First-principles data

We ran SCAN+rVV10 on Al6GaP3As4 [R3m] and found that its energy of formation is -0.6 eV/atom.
When ZrTi₄VN₆ [P3m1] is calculated with optPBE-vdW, the energy of formation is -1.7 eV/atom.
When Cd2MnCl6 [P-31m] is calculated with optB86b-vdW (remark: doubtful: it includes the strain energy of another functional's geometry), the energy of formation is -1.2 eV/atom.
We ran r2SCAN+rVV10 on W₂SSe₃ [P3̄m1] and found that its energy of formation is -0.4 eV/atom.
When YAl2InO6 [R-3] is calculated with DFT-r2SCAN, the energy of formation is -2.9 eV/atom.
We ran SevenNet-l3i5 (machine-learned potential) on Nb₂CSb MAX phase and found that its energy of formation is -0.4 eV/atom.
We ran DFT-PBEsol on ZrTiN₂ [Pmmn] and found that its energy of formation is -1.9 eV/atom.
When LaPd₄Al₃ [R3̄m] is calculated with DFT-PBEsol, the energy of formation is -0.9 eV/atom.
When BaMgPd2Zn2 [P-3m1] is calculated with rSCAN (remark: doubtful: it includes the strain energy of another functional's geometry), the energy of formation is -0.5 eV/atom.
We ran WC on TiAuGa [F4̄3m] and found that its energy of formation is -0.4 eV/atom.
We ran vdW-DF3-opt2 on CsAg2RhCl6 [R-3] and found that its energy of formation is -1.0 eV/atom.
When TiIrCo₂ [P4/mmm] is calculated with rMS-RPBEl, the energy of formation is -0.4 eV/atom.
When AlPt [Pmma] is calculated with DFT-PBEsol, the energy of formation is -0.9 eV/atom. Measurements on AlPt (P213) find a formation enthalpy of -47.95 kcal/mol (298 K).
We ran DFT-PBEsol on Li2SiSe3 [Imm2] and found that its energy of formation is -0.8 eV/atom.
We ran PET-OMat-S (machine-learned potential) on PbCdSn₂S₄ [C2/m] and found that its energy of formation is -0.5 eV/atom.
We ran rSCAN on PdCuZn₂ [Fm3̄m] and found that its energy of formation is -0.3 eV/atom.
When FrPtClF₅ [Cm] is calculated with DFT-HSE06 (remark: doubtful: it relaxed to a cell whose proportions differ from the given one's by over 8%), the energy of formation is -1.6 eV/atom.
When CsNdO₂ [R3̄m] is calculated with SevenNet-l3i5 (machine-learned potential), the energy of formation is -2.5 eV/atom.
We ran DFT-PBEsol on TiSi3C4 [P3m1] and found that its energy of formation is -0.2 eV/atom.
We ran DFT (LDA) on Mg₃BN₃ [P6₃/m] and found that its energy of formation is -1.1 eV/atom.
When CaZrTiPt2 [I-4m2] is calculated with PET-OMAD-S (machine-learned potential), the energy of formation is -0.8 eV/atom.
When InGa₆N₅As₂ [R3m] is calculated with DFT-HSE06 (remark: doubtful: it includes the strain energy of another functional's geometry), the energy of formation is -0.2 eV/atom.
When La5YAu4Ag2 [I4mm] is calculated with DFT (LDA) (remark: doubtful: it includes the strain energy of another functional's geometry), the energy of formation is -0.6 eV/atom.
We ran DFT-r2SCAN on SrEuPt2Ge6 [Amm2] and found that its energy of formation is -0.7 eV/atom.
When Ca₂SrBr₆ [P6̄2m] is calculated with PET-MAD-S 1.6 (machine-learned potential), the energy of formation is -2.4 eV/atom.
We ran RPA@r2SCAN on NaBO₂ [I4̄2d] and found that its energy of formation is -2.4 eV/atom. Experiment gives NaBO2 (trigonal, R-3c) a formation enthalpy of -976 kJ/mol, or -2.53 eV/atom (298 K).
When Na2HgSiS4 [I-42m] is calculated with MS1, the energy of formation is -0.8 eV/atom.
We ran DFT (LDA) on K₄Na₂PAs [P6̄m2] and found that its energy of formation is -0.4 eV/atom.
When BaCdAg₂Zn [F222] is calculated with DFT-PBEsol (remark: doubtful: it relaxed to a cell whose proportions differ from the given one's by over 8%), the energy of formation is -0.2 eV/atom.
When K₃Au₂I [P4/mmm] is calculated with vdW-DF3-opt1, the energy of formation is -0.7 eV/atom.
We ran DFT-HSE06 on Nb3W2Mo [Amm2] and found that its energy of formation is -0.1 eV/atom.
We ran DFT-PBEsol on TaMoN₂ [Pmm2] and found that its energy of formation is -0.9 eV/atom.